Simulation summary

Ba2NbN3 (space group C2/c), (001) surface, 13.1 Å film | r²SCAN | computed minimum direct band gap: 2.284 eV
tetragonal Cs4RuO4 (space group I4/m), (100)-oriented surface, 8.5 Å film | HISS (remark: not the ground state) | magnetic moment per atom: 0.22 Bohr magnetons per atom